At the revPBE0 level, Ba2YOsO6 in Fm-3m (remark: not the ground state) shows a calculated width of the largest electronic gap close to EF of 2.657 eV and a calculated gap between the highest occupied and lowest unoccupied levels of 2.657 eV.
At the r²SCAN level, the Cs2TlAs(010) surface in Amm2, no. 38 (8.4 Å thick) shows a calculated Eg (direct) of 0.234 eV.
According to vdW-DF-cx, N_{i}^{0} in IrRh2Al8 in P1, no. 1 (33 atoms per supercell, pure elements as reference) (remark: doubtful: it includes the strain energy of another functional's geometry) has an energy of formation of -0.27 eV.
At the r²SCAN level, TaV3Mn2Os2 in I4mm, no. 107 shows an electronic density of states near the Fermi level (within about 0.4 eV) of 0.868 states/eV per atom and a mixing energy relative to Ta2MnOs and V2MnOs in the P4/mmm structure of 31.23 meV per atom.
At the HISS level, Li5NBr2 in Immm, no. 71 shows a calculated Eg (direct) of 4.053 eV.
At the MACE-MPA-0+D3(BJ) (machine-learned potential) level, Te_{Cu} in beta-CuCNS in P63mc, no. 186 (substituted fraction x = 1/8) shows a substitutional energy of 1.70 eV.
According to r²SCAN, Mg_{Pd} in B2 PdCu in Pm-3m, no. 221 (Mg doping level: 25%) has an electronic density of states near the Fermi level (within about 0.4 eV) of 0.308 states/eV per atom.
At the vdW-DF-cx level, the Sr2IrO3(100) surface in Immm, no. 71 (7.3 Å thick) shows a WF of 1.78 eV.
At the SG4 level, CrMoCN in P-3m1, no. 164 shows a calculated Eg of 0.00 eV.
According to MACE-MPA-0 (machine-learned potential), L12 USn3 (remark: not the ground state) has a ΔHf of -0.13 eV atom⁻¹. As measured, it has a formation enthalpy of -96.6 kJ/mol (298 K).
At the r²SCAN level, the (100) surface of Cd5SeTe4 in I-4m2 (6.8 Å film) shows an E_surf of 0.30 J/m^2.
According to rev-vdW-DF2, LaPdGaN in P4/nmm has an electronic density of states near the Fermi level (within about 0.4 eV) of 0.343 states/eV per atom.
According to LDA, CaYS2 in P63/mmc, no. 194 has an electronic density of states near the Fermi level (within about 0.2 eV) of 0.338 states/eV per atom.
At the WC level, Ga_{Zn} in Pd2AgZn in P4/mmm, no. 123 (Ga doping level: 25%) shows an electronic density of states near the Fermi level (within about 0.4 eV) of 0.267 states/eV per atom.
At the HSE06 level, LiSr3TaO6 in R-3c, no. 167 shows a calculated width of the largest electronic gap close to EF of 5.400 eV and a calculated gap between the highest occupied and lowest unoccupied levels of 5.400 eV.
According to MACE-MPA-0 (machine-learned potential), IrNi2Sb6 in P-31m, no. 162 has a polycrystalline shear modulus in the Voigt-Reuss-Hill approximation of 48.73 GPa, a polycrystalline Young's modulus (Hill) of 125.6 GPa, a c11 of 171.1 GPa, a c12 of 68.74 GPa, a c13 of 78.16 GPa and a c33 of 114.6 GPa.